Relaxed structures from a DFT study of these cases:
- N on O's site with added H near the interface of amorphous Al2O3 on ZnO(11-20)
- N on O's site near the interface of amorphous Al2O3 on ZnO(11-20)

They can include metastable forms and reference structures, such as a clean host or a free molecule. Learned potentials proposed many of the starting structures, and made any amorphous part.

A periodic cell (Al50HNO138Zn64, charge +4), relaxed in r2SCAN:
254
Lattice="11.2082 0 0 0 10.4233 0 0 0 24.4161" pbc="T T T"
Zn 7.531 2.653 0.276
O 3.932 7.167 0.529
O 9.615 1.752 0.6
Zn 3.818 5.165 0.623
O 7.559 10.049 0.609
Zn 9.546 10.212 0.582
Zn 1.862 2.624 0.809
O 7.581 4.54 0.807
O 1.866 4.625 0.795
Zn 1.988 7.904 0.768
Zn 7.635 7.931 0.822
Zn 3.747 0.083 0.917
O 3.775 2.081 0.862
Zn 9.321 5.248 0.927
O 9.459 7.27 0.853
O 2.007 9.797 0.86
O 6.699 2.071 2.215
Zn 4.813 7.804 2.246
Zn 6.705 0.123 2.293
Zn 10.326 2.531 2.253
O 4.727 4.654 2.306
Zn 6.618 5.209 2.286
O 4.862 9.792 2.336
O 10.372 9.775 2.341
O 1.011 1.963 2.397
Zn 4.863 2.688 2.402
O 10.399 4.522 2.384
O 1.111 7.188 2.438
O 6.67 7.191 2.356
Zn 10.469 7.819 2.426
Zn 1.012 10.407 2.36
Zn 1.023 5.236 2.48
O 9.448 1.96 3.921
Zn 7.597 2.625 3.856
O 7.572 4.596 3.932
O 3.895 7.208 3.902
O 7.599 9.783 3.876
Zn 3.884 10.413 3.93
Zn 9.458 10.41 3.946
O 3.881 1.97 3.951
Zn 2.008 2.579 3.969
O 2.012 4.554 4.014
Zn 3.855 5.234 3.96
Zn 9.449 5.172 3.992
O 9.472 7.151 3.991
Zn 2.037 7.839 4.019
Zn 7.612 7.802 3.961
O 2.014 9.806 3.978
O 6.683 1.957 5.496
Zn 10.403 2.562 5.528
Zn 4.825 7.793 5.54
O 4.825 9.769 5.521
O 10.41 9.755 5.55
Zn 6.685 10.404 5.497
O 1.061 1.944 5.573
Zn 4.823 2.593 5.559
O 10.414 4.538 5.582
O 4.801 4.569 5.558
Zn 1.065 5.179 5.618
Zn 6.666 5.191 5.555
O 1.085 7.156 5.605
O 6.682 7.162 5.577
Zn 10.422 7.776 5.589
Zn 1.055 10.396 5.576
O 9.486 1.898 7.146
Zn 7.629 2.545 7.122
O 7.621 4.52 7.133
O 7.637 9.725 7.065
Zn 3.87 10.385 7.115
O 3.879 1.935 7.154
Zn 2.018 2.57 7.164
O 2.02 4.539 7.209
Zn 9.488 5.139 7.215
Zn 3.884 5.17 7.199
O 3.906 7.144 7.159
O 9.489 7.118 7.19
Zn 2.039 7.755 7.217
Zn 7.625 7.752 7.2
O 2.019 9.734 7.155
Zn 9.495 10.344 7.197
O 6.697 1.878 8.725
O 4.84 9.735 8.662
Zn 6.706 10.32 8.702
O 1.098 1.898 8.773
Zn 4.846 2.522 8.769
Zn 10.428 2.498 8.756
O 4.825 4.495 8.788
O 10.434 4.468 8.803
Zn 1.083 5.126 8.844
Zn 6.69 5.115 8.762
O 1.111 7.107 8.832
O 6.717 7.088 8.831
Zn 10.449 7.709 8.794
Zn 4.859 7.764 8.786
O 10.48 9.692 8.783
Zn 1.125 10.348 8.79
N 7.768 9.633 10.165
Zn 2.102 2.542 10.322
O 7.642 4.403 10.298
O 9.511 1.776 10.356
O 3.961 1.9 10.406
Zn 7.63 2.419 10.365
O 2.017 4.515 10.448
Zn 3.906 5.077 10.437
O 3.933 7.039 10.352
O 9.552 7.014 10.387
Zn 2.107 7.722 10.407
O 2.079 9.696 10.356
Zn 3.949 10.332 10.367
Zn 9.506 5.031 10.465
Zn 7.679 7.7 10.463
Zn 9.621 10.216 10.485
H 7.321 10.089 10.954
O 5.177 9.481 11.534
O 1.196 1.783 11.938
Zn 10.518 2.364 11.908
O 10.536 4.327 12.034
Zn 6.792 5.034 11.982
Zn 10.475 7.608 12.025
Zn 4.897 7.653 11.989
O 6.749 1.778 12.092
Zn 4.853 2.459 12.104
O 4.895 4.485 12.088
Zn 1.226 10.206 12.088
Zn 1.135 5.165 12.173
O 6.776 7.005 12.204
O 1.246 7.207 12.196
O 10.526 9.601 12.151
Zn 6.375 10.268 12.734
O 8.043 4.112 13.083
O 9.262 6.516 13.172
O 8.021 9.295 13.172
O 2.738 9.46 13.193
Al 2.043 2.505 13.345
O 2.466 4.217 13.286
O 9.338 1.515 13.398
O 3.585 1.675 13.41
Al 7.788 2.438 13.418
O 3.792 6.791 13.369
Al 7.884 7.558 13.534
Al 2.342 7.785 13.538
Al 9.69 4.828 13.605
Al 4.003 5.032 13.616
Al 9.597 9.972 13.858
Al 3.692 0.121 14.229
O 0.238 5.534 14.302
O 0.676 2.853 14.365
O 5.411 10.179 14.471
O 11.156 0.278 14.577
O 6.849 2.004 14.83
Al 10.452 1.963 14.82
O 4.89 4.151 14.848
O 9.978 8.378 14.75
O 9.55 3.687 15.015
Al 11.159 7.076 15.085
O 1.397 8.134 15.051
Al 1.301 4.332 15.333
O 7.547 7.391 15.295
Al 6.794 0.308 15.456
O 8.554 10.355 15.529
O 2.784 5.537 15.625
O 2.586 0.304 15.668
Al 1.002 9.84 15.693
Al 6.166 3.238 15.923
O 2.397 3.052 16.176
O 6.845 4.893 16.231
Al 9.008 7.921 16.217
Al 3.786 4.127 16.292
O 4.978 7.719 16.33
Al 6.362 6.591 16.387
O 10.141 1.839 16.577
O 10.306 6.741 16.588
Al 9.899 3.591 16.756
O 0.249 4.461 16.795
O 4.691 2.608 16.87
Al 3.164 1.55 16.985
Al 3.45 6.721 16.967
O 6.319 0.074 17.106
Al 9.467 0.223 17.101
O 11.138 9.772 17.193
O 7.264 2.775 17.348
O 4.491 5.324 17.5
O 1.74 6.791 17.697
O 8.748 8.827 17.695
Al 5.016 9.093 17.692
O 3.903 0.032 17.876
Al 7.387 4.63 17.915
Al 0.148 5.953 17.934
O 7.189 6.612 17.993
O 9.148 4.444 18.134
Al 7.012 1.292 18.245
O 3.882 7.844 18.436
O 2.149 1.572 18.538
O 8.674 0.779 18.621
Al 7.614 8.102 18.877
Al 11.11 9.049 18.856
O 2.797 4.13 19.013
Al 4.509 4.541 19.104
O 10.702 7.32 19.107
Al 1.322 3.048 19.18
O 6.259 4.194 19.248
Al 2.345 7.603 19.151
O 6.154 9.098 19.17
Al 2.83 0.097 19.255
O 0.352 4.738 19.298
O 1.634 9.205 19.328
O 10.86 2.384 19.382
Al 9.953 3.951 19.71
O 6.282 1.491 19.932
Al 9.681 1.269 20.108
O 10.386 9.957 20.196
O 8.643 2.792 20.339
Al 6.965 3.148 20.527
O 2.153 6.601 20.508
O 8.177 7.727 20.504
Al 5.744 10.262 20.466
Al 9.829 6.97 20.625
O 3.938 10.288 20.686
Al 2.397 4.792 20.78
O 4.235 4.744 20.86
O 9.521 5.239 20.899
O 1.7 3.087 20.962
O 6.911 4.401 21.819
O 11.038 7.641 21.781
O 6.664 9.655 21.854
O 1.385 0.157 22.05
O 10.136 1.175 21.994
Al 10.878 9.922 21.962
Al 7.123 7.793 22.113
Al 5.33 5.095 22.168
O 5.475 6.857 22.169
Al 1.608 7.098 22.163
Al 1.635 1.958 22.253
Al 3.145 10.111 22.345
Al 8.666 4.951 22.468
O 1.899 5.292 22.453
O 2.931 8.271 22.557
O 3.303 1.582 22.741
O 8.479 6.78 22.807
O 8.773 3.316 23.132
Al 10.116 2.267 23.385
Al 4.578 7.923 23.416
O 10.159 9.224 23.456
O 0.667 2.747 23.557
O 4.673 4.174 23.557
O 10.307 5.298 23.61
Al 10.214 7.369 23.554
O 4.519 9.81 23.589
Al 6.363 10.161 23.607
O 6.133 1.569 23.661
Al 4.561 2.397 23.688
Al 0.853 5.089 23.81
O 6.397 8.25 23.829
O 0.85 6.992 23.944

A periodic cell (Al50HNO138Zn64, charge +4), relaxed in r2SCAN:
254
Lattice="11.2082 0 0 0 10.4233 0 0 0 24.4161" pbc="T T T"
Zn 7.522 2.645 0.289
O 3.927 7.174 0.529
O 9.617 1.766 0.59
Zn 3.814 5.172 0.617
O 7.551 10.057 0.624
Zn 9.537 10.221 0.584
Zn 1.976 7.905 0.747
Zn 1.862 2.632 0.806
O 7.58 4.534 0.82
O 1.862 4.628 0.776
Zn 7.63 7.934 0.82
Zn 3.745 0.091 0.925
O 3.774 2.089 0.864
Zn 9.317 5.252 0.928
O 9.456 7.275 0.85
O 2.009 9.792 0.882
O 6.693 2.077 2.23
Zn 4.806 7.817 2.245
Zn 6.704 0.127 2.318
Zn 10.319 2.539 2.253
O 4.721 4.665 2.301
Zn 6.612 5.223 2.289
O 10.361 9.789 2.35
O 1.006 1.971 2.39
Zn 4.858 2.698 2.408
O 10.395 4.533 2.385
O 1.107 7.2 2.428
O 6.665 7.207 2.364
Zn 10.463 7.829 2.425
O 4.856 9.807 2.351
Zn 1.006 10.415 2.373
Zn 1.021 5.247 2.461
O 9.443 1.978 3.926
Zn 7.587 2.637 3.87
O 7.565 4.613 3.936
O 3.888 7.222 3.902
O 7.59 9.802 3.93
Zn 3.88 0.003 3.951
Zn 9.454 0.005 3.956
O 3.875 1.984 3.958
Zn 1.999 2.591 3.967
O 2.004 4.57 4.003
Zn 3.848 5.246 3.955
Zn 9.444 5.184 3.992
O 9.465 7.166 3.993
Zn 7.605 7.818 3.968
Zn 2.028 7.852 4.013
O 2.007 9.82 3.994
O 6.678 1.973 5.516
Zn 10.398 2.583 5.535
Zn 4.814 7.812 5.536
O 1.055 1.962 5.576
Zn 4.814 2.607 5.568
O 4.797 4.587 5.556
O 10.406 4.561 5.587
Zn 1.061 5.195 5.61
Zn 6.66 5.215 5.557
O 1.076 7.175 5.602
O 6.678 7.192 5.594
Zn 10.413 7.79 5.592
O 4.818 9.788 5.551
O 10.395 9.773 5.576
Zn 1.05 10.414 5.592
Zn 6.677 10.421 5.553
Zn 7.627 2.575 7.132
O 7.616 4.552 7.139
Zn 3.863 10.399 7.149
O 9.483 1.923 7.158
O 3.876 1.954 7.17
Zn 2.011 2.582 7.171
O 2.012 4.556 7.205
Zn 3.873 5.185 7.192
Zn 9.488 5.164 7.221
O 9.482 7.146 7.201
O 3.888 7.163 7.154
Zn 2.022 7.784 7.215
Zn 7.615 7.766 7.218
O 1.996 9.762 7.189
O 7.617 9.757 7.175
Zn 9.495 10.373 7.213
O 6.696 1.921 8.745
O 4.83 9.758 8.723
O 1.101 1.923 8.791
Zn 10.427 2.519 8.774
Zn 4.843 2.561 8.771
O 4.818 4.531 8.793
O 10.43 4.495 8.811
Zn 1.078 5.148 8.837
Zn 6.688 5.138 8.767
O 1.101 7.13 8.834
Zn 10.442 7.739 8.806
Zn 4.837 7.769 8.764
O 10.409 9.721 8.843
Zn 1.056 10.373 8.808
Zn 6.727 10.381 8.8
O 6.708 7.115 8.85
Zn 3.807 0.001 10.305
Zn 2.085 2.587 10.343
O 7.646 4.445 10.309
N 7.663 9.607 10.309
O 9.519 1.809 10.377
O 3.961 1.946 10.425
Zn 7.658 2.465 10.368
O 2.014 4.554 10.449
Zn 3.903 5.097 10.443
O 9.556 7.032 10.4
O 3.937 7.073 10.373
Zn 2.091 7.728 10.414
O 2.02 9.699 10.369
Zn 9.521 5.043 10.485
Zn 7.689 7.671 10.496
Zn 9.481 10.232 10.541
H 5.815 9.33 10.724
O 5.183 9.476 11.46
Zn 10.54 2.37 11.921
O 1.218 1.793 11.961
O 10.546 4.338 12.049
Zn 6.797 5.031 12.002
Zn 4.879 7.574 12.033
Zn 10.478 7.627 12.043
O 6.769 1.818 12.087
Zn 4.861 2.494 12.127
O 4.896 4.516 12.102
Zn 1.204 10.218 12.111
Zn 1.14 5.171 12.192
O 6.762 7.011 12.231
O 1.247 7.213 12.207
O 10.523 9.612 12.174
Zn 6.577 10.31 12.555
O 8.057 4.13 13.097
O 9.269 6.515 13.174
O 8.062 9.268 13.178
O 2.791 9.452 13.152
O 2.478 4.213 13.278
O 9.347 1.519 13.404
O 3.609 1.675 13.407
Al 2.061 2.503 13.383
Al 7.811 2.462 13.44
O 3.78 6.791 13.411
Al 2.341 7.801 13.539
Al 9.71 4.833 13.628
Al 3.996 5.031 13.647
Al 7.892 7.54 13.557
Al 9.631 9.963 13.878
Al 3.75 0.109 14.194
O 0.249 5.536 14.327
O 5.491 10.17 14.312
O 0.666 2.864 14.363
O 11.186 0.281 14.582
O 6.848 2.014 14.828
Al 10.454 1.965 14.829
O 9.987 8.365 14.779
O 4.909 4.157 14.858
O 9.555 3.686 15.037
Al 11.186 7.077 15.116
O 1.414 8.149 15.052
O 7.551 7.376 15.308
Al 6.808 0.296 15.394
Al 1.302 4.32 15.362
O 8.572 10.373 15.502
O 2.644 0.281 15.645
O 2.789 5.53 15.634
Al 1.035 9.853 15.704
Al 6.185 3.241 15.94
O 2.44 3.025 16.098
O 6.866 4.894 16.24
Al 9.016 7.871 16.24
Al 3.798 4.127 16.301
O 4.983 7.735 16.311
Al 6.349 6.581 16.403
O 10.155 1.828 16.584
O 10.326 6.714 16.608
Al 9.925 3.581 16.779
O 0.29 4.42 16.849
O 4.713 2.632 16.907
O 6.316 0.075 17.046
Al 3.192 1.556 16.963
Al 3.457 6.732 16.961
Al 9.471 0.211 17.091
O 11.155 9.771 17.191
O 7.297 2.778 17.349
O 4.524 5.352 17.486
O 1.75 6.8 17.7
O 8.758 8.832 17.68
Al 5.027 9.111 17.672
O 3.926 0.055 17.879
Al 7.414 4.631 17.92
Al 0.172 5.933 17.964
O 7.207 6.627 17.992
O 9.177 4.459 18.148
Al 7.009 1.284 18.218
O 3.894 7.866 18.417
O 2.142 1.575 18.491
O 8.669 0.77 18.611
O 2.796 4.138 18.943
Al 7.622 8.121 18.875
Al 11.123 9.055 18.856
Al 1.322 3.051 19.138
Al 4.51 4.538 19.083
O 10.708 7.328 19.109
Al 2.363 7.629 19.144
O 6.168 9.128 19.15
Al 2.836 0.122 19.244
O 6.266 4.203 19.238
O 1.646 9.226 19.32
O 10.857 2.398 19.36
O 0.386 4.759 19.374
Al 9.97 3.966 19.73
O 6.284 1.497 19.912
Al 9.681 1.276 20.09
O 10.394 9.968 20.191
O 8.648 2.8 20.34
Al 6.965 3.15 20.512
O 2.174 6.634 20.501
O 8.176 7.746 20.504
Al 5.742 10.276 20.459
Al 9.826 6.98 20.621
Al 2.345 4.806 20.715
O 3.935 10.302 20.684
O 4.205 4.75 20.829
O 1.733 3.061 20.916
O 9.495 5.254 20.899
O 6.889 4.4 21.81
O 11.03 7.646 21.782
O 6.652 9.664 21.853
O 10.13 1.185 21.987
Al 10.874 9.935 21.962
O 1.379 0.169 22.056
Al 5.3 5.099 22.139
Al 7.111 7.801 22.113
Al 1.64 1.974 22.235
O 5.463 6.862 22.163
Al 1.601 7.096 22.152
Al 3.139 10.119 22.346
O 1.851 5.283 22.403
Al 8.639 4.963 22.461
O 2.918 8.278 22.567
O 3.297 1.587 22.747
O 8.463 6.787 22.812
O 8.761 3.329 23.125
Al 10.11 2.282 23.372
Al 4.571 7.929 23.415
O 0.661 2.787 23.53
O 4.656 4.183 23.541
O 10.158 9.231 23.458
O 10.291 5.296 23.609
Al 10.21 7.373 23.552
O 4.511 9.817 23.593
Al 6.356 10.166 23.614
O 6.128 1.575 23.666
Al 4.557 2.407 23.687
Al 0.838 5.053 23.781
O 6.39 8.259 23.828
O 0.845 6.975 23.937

A periodic cell (Al50HNO138Zn64, charge +2), relaxed in r2SCAN:
254
Lattice="11.2082 0 0 0 10.4233 0 0 0 24.4161" pbc="T T T"
Zn 7.525 2.695 0.267
O 3.931 7.176 0.52
O 9.64 1.755 0.589
Zn 3.814 5.176 0.616
O 7.549 10.065 0.619
Zn 9.539 10.219 0.591
O 7.55 4.598 0.745
Zn 1.849 2.633 0.789
O 1.855 4.636 0.76
O 9.457 7.295 0.848
Zn 1.98 7.923 0.768
Zn 7.624 7.951 0.824
O 1.991 9.821 0.833
Zn 3.736 0.092 0.933
O 3.768 2.097 0.853
Zn 9.302 5.268 0.935
O 6.699 2.093 2.204
Zn 4.807 7.821 2.248
Zn 6.71 0.141 2.319
Zn 10.321 2.541 2.252
O 4.716 4.667 2.293
Zn 6.616 5.221 2.269
O 4.861 9.809 2.346
O 1.011 1.98 2.382
Zn 4.859 2.7 2.399
O 10.39 4.537 2.378
O 1.105 7.197 2.431
O 6.666 7.213 2.361
Zn 10.463 7.832 2.434
O 10.362 9.79 2.355
Zn 1.01 10.419 2.355
Zn 1.018 5.245 2.463
Zn 3.879 -0.001 3.949
O 3.879 1.981 3.949
O 9.444 1.977 3.925
Zn 7.588 2.64 3.858
O 7.561 4.613 3.929
O 3.89 7.22 3.902
O 7.588 9.804 3.932
Zn 9.454 0.004 3.961
Zn 2.002 2.588 3.965
O 2.004 4.566 4.002
Zn 3.85 5.244 3.953
Zn 9.438 5.185 3.991
O 9.463 7.167 3.999
Zn 7.601 7.819 3.97
Zn 2.027 7.85 4.018
O 2.003 9.82 3.987
O 6.681 1.967 5.51
Zn 10.398 2.581 5.533
Zn 4.813 7.808 5.538
O 1.056 1.958 5.576
Zn 4.816 2.602 5.561
O 4.797 4.581 5.556
O 10.404 4.558 5.589
Zn 1.06 5.192 5.608
Zn 6.663 5.21 5.552
O 1.073 7.171 5.61
O 6.679 7.189 5.6
Zn 10.41 7.788 5.598
O 4.817 9.782 5.553
O 10.39 9.771 5.586
Zn 1.049 10.409 5.586
Zn 6.678 10.416 5.562
Zn 7.627 2.572 7.122
O 7.617 4.548 7.143
Zn 3.86 10.392 7.147
O 3.877 1.947 7.168
O 9.485 1.921 7.163
Zn 2.012 2.577 7.168
O 2.01 4.551 7.211
Zn 3.873 5.179 7.185
Zn 9.485 5.163 7.219
O 9.48 7.146 7.214
O 3.884 7.158 7.161
Zn 2.017 7.782 7.219
Zn 7.612 7.768 7.225
O 1.989 9.76 7.195
O 7.608 9.755 7.193
Zn 9.484 10.369 7.221
O 6.699 1.921 8.745
O 4.817 9.75 8.736
O 1.103 1.92 8.799
Zn 10.43 2.521 8.77
Zn 4.848 2.557 8.76
O 4.819 4.527 8.795
O 10.43 4.496 8.82
Zn 1.078 5.148 8.833
Zn 6.691 5.139 8.765
O 1.095 7.129 8.847
Zn 10.434 7.741 8.817
Zn 4.834 7.761 8.764
Zn 1.038 10.368 8.803
Zn 6.725 10.374 8.833
O 6.707 7.116 8.864
O 10.393 9.722 8.862
Zn 3.774 0.008 10.287
Zn 2.08 2.587 10.349
O 7.651 4.446 10.314
O 9.534 1.82 10.387
O 3.956 1.947 10.421
Zn 7.671 2.465 10.351
Zn 3.903 5.09 10.432
O 9.549 7.035 10.42
O 3.933 7.066 10.387
Zn 2.087 7.725 10.418
O 1.996 9.694 10.379
N 7.62 9.657 10.408
O 2.011 4.553 10.459
Zn 9.523 5.046 10.485
Zn 7.687 7.709 10.491
Zn 9.463 10.237 10.557
H 5.705 9.31 10.697
O 5.128 9.473 11.472
Zn 10.549 2.376 11.929
O 1.227 1.792 11.981
Zn 6.808 5.032 11.997
Zn 4.874 7.571 12.046
O 6.778 1.815 12.075
Zn 4.87 2.466 12.113
O 10.543 4.344 12.068
O 4.905 4.498 12.095
Zn 10.468 7.623 12.055
Zn 1.195 10.216 12.119
Zn 1.142 5.162 12.196
O 1.24 7.202 12.221
O 10.519 9.604 12.204
O 6.751 7.007 12.257
Zn 6.681 10.265 12.39
O 8.054 4.129 13.118
O 9.269 6.513 13.21
O 8.066 9.252 13.23
O 2.782 9.439 13.16
O 2.482 4.209 13.29
O 9.347 1.524 13.411
O 3.617 1.668 13.408
Al 2.069 2.498 13.412
Al 7.803 2.456 13.432
O 3.774 6.772 13.422
Al 2.337 7.787 13.544
Al 9.707 4.826 13.649
Al 4.014 5.012 13.624
Al 7.877 7.524 13.578
Al 9.636 9.949 13.904
Al 3.774 0.092 14.173
O 5.51 10.155 14.267
O 0.656 2.865 14.367
O 0.254 5.529 14.353
O 11.191 0.28 14.595
O 6.837 2.014 14.82
Al 10.447 1.965 14.838
O 9.994 8.36 14.825
O 4.915 4.173 14.866
O 9.562 3.688 15.066
Al 11.192 7.069 15.14
O 1.42 8.14 15.065
O 7.543 7.354 15.329
Al 6.811 0.283 15.354
Al 1.303 4.312 15.38
O 8.58 10.394 15.503
O 2.662 0.268 15.636
O 2.773 5.529 15.674
Al 1.046 9.848 15.707
Al 6.194 3.237 15.947
O 2.468 3.008 16.044
O 6.878 4.886 16.25
Al 3.802 4.134 16.306
O 4.979 7.74 16.306
Al 9.011 7.825 16.263
Al 6.327 6.562 16.425
O 10.173 1.817 16.596
O 10.331 6.681 16.626
Al 9.947 3.569 16.803
Al 3.205 1.558 16.944
O 4.722 2.648 16.924
O 0.323 4.387 16.895
O 6.318 0.076 17.018
Al 3.451 6.737 16.968
Al 9.477 0.199 17.09
O 11.165 9.762 17.195
O 7.321 2.771 17.342
O 4.555 5.375 17.478
O 1.746 6.815 17.716
O 8.761 8.824 17.674
Al 5.034 9.123 17.656
O 3.935 0.066 17.877
Al 7.43 4.61 17.924
Al 0.182 5.92 17.991
O 7.213 6.627 17.997
Al 7.018 1.278 18.206
O 9.195 4.466 18.16
O 3.899 7.881 18.411
O 2.142 1.58 18.462
O 8.672 0.756 18.606
O 2.796 4.151 18.893
Al 7.622 8.125 18.873
Al 11.127 9.046 18.86
Al 1.326 3.059 19.113
Al 4.51 4.533 19.072
O 10.699 7.323 19.12
Al 2.375 7.647 19.15
O 6.171 9.141 19.136
Al 2.838 0.138 19.239
O 6.267 4.197 19.233
O 10.86 2.406 19.348
O 1.651 9.238 19.315
O 0.403 4.768 19.421
Al 9.977 3.971 19.753
O 6.288 1.498 19.9
Al 9.684 1.279 20.083
O 10.397 9.97 20.18
O 8.65 2.798 20.321
Al 6.972 3.153 20.517
O 2.186 6.65 20.498
O 8.169 7.756 20.5
Al 5.744 10.283 20.455
Al 9.812 6.98 20.642
Al 2.316 4.813 20.688
O 3.937 10.311 20.675
O 4.189 4.751 20.811
O 1.757 3.047 20.886
O 9.483 5.253 20.913
O 6.878 4.4 21.808
O 11.034 7.664 21.772
O 6.651 9.672 21.846
O 1.382 0.169 22.031
O 10.133 1.184 21.971
Al 10.876 9.933 21.956
Al 5.288 5.099 22.124
O 5.46 6.861 22.149
Al 7.105 7.803 22.118
Al 1.641 1.975 22.218
Al 1.603 7.109 22.151
Al 3.14 10.124 22.349
O 1.82 5.285 22.378
Al 8.641 4.959 22.497
O 2.929 8.285 22.548
O 3.296 1.587 22.735
O 8.471 6.802 22.795
O 8.764 3.313 23.12
Al 10.107 2.274 23.371
Al 4.575 7.933 23.411
O 10.155 9.238 23.45
O 0.661 2.77 23.511
O 4.633 4.185 23.522
O 6.123 1.584 23.648
O 10.287 5.326 23.605
Al 10.214 7.379 23.558
O 4.513 9.822 23.589
Al 6.357 10.175 23.616
Al 4.551 2.409 23.681
Al 0.832 5.094 23.781
O 6.389 8.264 23.815
O 0.859 7 23.923
